Computed values

r²SCAN+rVV10 predicts that the reaction Ge2H6(g) → GeH3* + GeH3* (dissociative adsorption; GeH3 goes to the Si rest atom and GeH3 to the Si adatom) at an adatom and the nearest rest atom (bare Si and bare Si) on unpassivated Si(111)-2×2 surface with silicon adatoms (surface cell area 1.54 nm²) (remark: this method missed its lab check on barriers) has a surface reaction barrier from the adsorbed reactant, E_act of 0.50 eV, an apparent barrier referenced to separated reactants of 0.12 eV, an activation energy for the back reaction of 2.31 eV and an overall energy barrier (largest rise from any state to a later one) of 0.50 eV. ωB97X-D3(BJ) gives the transition state of the gas-phase reaction Mo(cyclo[CH2CHCHCHCHCHCH])(CO)2 + HOSiH2OSiH2OH → MoH(cyclo[CH2CHCHCHCHCHCH])(OSiH2OSiH2OH)(CO)2 (singlet path; second reactant: a molecular model of a pair of neighbouring silanols; surface modeled: silica) a r_H–O (breaking bond) of 1.40 Å, a Mayer bond order of the breaking H–O bond of 0.23, a forming Mo–H bond length of 1.70 Å, a Mayer bond order of the incipient Mo···H bond of 0.56, a forming Mo–O bond length of 2.22 Å and a Mayer bond order of the incipient Mo···O bond of 0.32. r²SCAN predicts that an In atom (bonded to 5 O; 3.69 Å from the defect) at an O vacancy holding one H (charge -1; as H on metal; the missing O was bonded to 1 In, 1 Ga and 1 Zn; nearest metals Ga at 1.4 Å, In at 1.7 Å, Zn at 2.2 Å, Zn at 3.3 Å and In at 3.5 Å) in amorphous InGaZnO4 (remark: not checked against measurements; a learned potential made the glass; metals trap two of the electrons, and in HSE06 such forms are almost never as stable as charge +1; without the cell's charged background, about 0.2 eV higher per unit of positive charge; with the core hole its sign may differ) has an In 1s binding energy shift in the initial-state approximation, relative to the In mean in the pristine film of -0.21 eV and an initial-state In 1s core-level binding energy shift relative to the same atom in the defect-free structure of -0.11 eV. r²SCAN predicts that interstitial O in Ru2Si [Pnma] (remark: not checked against measurements) has a formation energy above that of the most favorable O site, at the Ru-rich extreme where the formation energy of a native defect falls to zero of 0.00 eV, a formation energy above that of the most favorable O site, at the Si-rich extreme where the formation energy of a native defect falls to zero of 0.10 eV and a formation energy relative to the most stable O site, at the midpoint of the chemical potential range of 0.00 eV. ωB97M-V//ωB97X-D3(BJ) gives the gas-phase dissociative electron attachment e⁻ + In(C5Me5)Me → InMe⁻ + C5Me5 (remark: not checked against measurements) a thermochemical onset at 0 K of 0.83 eV. RPBE + defect scattering theory gives off-center C on the Ta site in tantalum disilicide [P6222] (remark: not checked against measurements) an isotropic average of the dilute-limit defect resistivity per at.% of 63.7 μΩ cm per at.%. a collision-limit estimate on ωB97M-V//PBE0-D3(BJ) predicts that the gas-phase reaction AuCl(PH3) → AuCl + PH3 (remark: not checked against measurements) has an upper bound on log10(k∞/s⁻¹) at 200 °C of -6.6, an upper bound on log10(k∞/s⁻¹) at 300 °C of -2.4 and an upper bound on log10(k∞/s⁻¹) at 400 °C of 0.5. ωB97X-D3(BJ) gives the gas-phase protolysis Co(acac)2 + HCl → Co(acac)Cl + Hacac (Hacac: acetylacetone (enol), acac: acetylacetonate) a length of the reacting Co–O bond in the first reactant of 1.95 Å, a Mayer bond order (MBO) of the reactive Co–O bond in the first reactant of 0.97, a Co partial charge in the first reactant (Hirshfeld scheme) of 0.43 e, a reacting H-Cl bond distance in reactant 2 of 1.28 Å and a Mayer bond index for the H-Cl bond that reacts in the second reactant of 0.99. r²SCAN+rVV10 gives an F atom (bonded to Hf of the surface) of reacted ClF3 (split into ClF2 (on Hf) and F (on Hf)) on hydroxylated monoclinic HfO2(-111), with 2.3 terminal OH and 2.3 bridging OH per nm² (coverage 0.76 per nm²) (remark: other products may be lower) a d(F–Hf_surf) of 2.02 Å and a height along the surface normal, measured from the adsorbate-free slab's topmost heavy atom of 0.3 Å. DD-RSH-CAM gives interstitial Si in wurtzite CdS [P63mc] (remark: a lower state may be missing; the guest may have taken a host atom's site; this method missed its lab check) a (4+/2+) thermodynamic transition level above the valence band edge of 1.33 eV and a (4+/2+) thermodynamic transition level below the conduction band edge of 1.48 eV. binary-encounter-Bethe (BEB) theory on Hartree-Fock orbitals with an ωB97M-V threshold gives gaseous CH2FBr (name: bromofluoromethane) (remark: not checked against measurements) a total cross section for ionization by electron impact at 100 eV of 6.95 Å², a total cross section for ionization by electron impact at 200 eV of 5.62 Å², a total cross section for ionization by electron impact at 500 eV of 3.37 Å² and a total cross section for ionization by electron impact at 1000 eV of 2.06 Å². r²SCAN-D4//ωB97X-D3(BJ) predicts that the gas-phase dissociative ionization e⁻ + Zn(nBu) → Zn + nBu⁺ (rearranged) + 2 e⁻ (remark: not checked against measurements) has a thermochemical onset at 0 K of 7.61 eV. binary-encounter-Bethe (BEB) theory on Hartree-Fock orbitals with an ωB97M-V threshold predicts that gaseous SiMe3(NHMe) (name: trimethyl(methylamino)silane) (remark: not checked against measurements) has a maximum total EI cross section of 17.1 Å² and an electron energy at the peak of the ionisation cross section of 73 eV. ωB97M-V/SMD//B3LYP-D4 gives the cleavage of the Zr–O bond of the zirconium silicate cluster model Zr(OH)3-OSi(OH)3 by HF2⁻ in water (3 additional explicit water molecules, 1 M etchant, pathway in which the metal first binds the incoming group) (remark: this method missed its lab check; the metal has fewer neighbors than in many solids, so may react far more easily than its film; the metal may hold too few waters; ωB97M-V's barriers on metals are below measured ones; forms with a further bridge, which can be much lower, were left out) a ΔG‡(25 °C, largest rise from reactants or any earlier minimum) of 54.8 kJ mol⁻¹ and a log10 of the pseudo-first-order Eyring rate constant per bond in s⁻¹ at 25 °C and 1 mol/L etchant of 3.2. LAK on r²SCAN geometries gives an In atom (bonded to 5 O and 1 H; to 6 O without the defect; 2.33 Å from the defect) at an O vacancy holding one H (charge +1; as H on metal; the missing O was bonded to 2 In and 2 Zn; nearest metals Zn at 1.7 Å, In at 2.5 Å, In at 2.7 Å, Zn at 2.8 Å and Ga at 3.1 Å) in amorphous indium gallium zinc oxide with an atomic ratio of In:Ga:Zn = 5:1:3 (remark: such values missed their lab check, which had only other elements; a learned potential made the glass; includes a lasting rearrangement of the glass; the sign means little, as η is near 1) an indium-115 quadrupolar coupling C_Q of 214 MHz. r²SCAN-D4//ωB97X-D3(BJ) gives gaseous C6F14 (name: perfluorohexane) an adiabatic ionization potential of 10.82 eV.